Simulation summary

* Sr2CoAl2O6 (space group C2/m, No. 12): PBEsol+SOC highest spin moment of any atom 2.574 Bohr magnetons, largest orbital moment magnitude on any atom 0.144 Bohr magnetons
* Sn3HfSSe7 (space group Cm), +0.5% uniaxial strain along [010]: r²SCAN+rVV10 a-axis length 25.50 Å, b 3.802 Å, unit-cell edge length c 6.607 Å, crystal density 5.976 g/cc, mean distance to the closest neighbouring atom 2.667 Å, smallest first-neighbour distance of tin 2.679 Å
* Ta2MnSe4 (space group C2/m, No. 12), all spins aligned parallel: DFT-r2SCAN N(E) within ~0.4 eV of EF 0.293 states/eV per atom, spin polarization near EF 15.37 %, highest spin moment of any atom 4.302 Bohr magnetons
* Nb4Ga2BC (space group P312, No. 149): OFR2 calculated bandgap energy 0.00 eV
* YbIn2O4 (space group C2/m, No. 12), +4.5% [0001]/[1-100] shear strain: DFT-r2SCAN (remark: 4f levels left out) hole effective mass (harmonic mean over directions) 1.692 mₑ, strain energy Es 3.059 meV atom⁻¹, shear stress τ 1.482 GPa
* Ba4Al6O12S (space group I-43m): DFT-r2SCAN crystal density 3.615 g/cc, mean distance to the closest neighbouring atom 1.976 Å, a-axis length 9.507 Å, mean S-site bond distance (CN = 4) 3.134 Å
* CoCu (space group C2, No. 5): SevenNet-0 (machine-learned potential) (remark: without LO-TO splitting) highest-frequency Γ mode without LO–TO splitting 253 cm⁻¹
* Cd3Hg3S2Te4 (space group Pm): DFT-r2SCAN a-axis length 7.755 Å, b 4.504 Å, unit-cell edge length c 11.03 Å, crystal density 6.527 g/cc, mean distance to the closest neighbouring atom 2.698 Å, conventional unit-cell parameter β 90.16 °
* AgIn (space group P4mm), started as Cmm2: SCAN N(E) within ~0.2 eV of EF 0.373 states/eV per atom
* TiSOCl6 (space group P-1, No. 2), at p = 3 GPa: HSE06+D3(BJ) calculated minimum direct band gap 3.565 eV
* MgZnSc4Se8 (space group F-43m, No. 216), (001)-plane biaxial strain: +1%, cell clamped out of plane: DFT-PBEsol strain energy Es 1.811 meV atom⁻¹, direction-averaged in-plane stress σip (positive for tension) 1.355 GPa
* CrCo (space group P-6m2, No. 187): MEAM (force field) ΔE relative to P4/mmm -46.50 meV atom⁻¹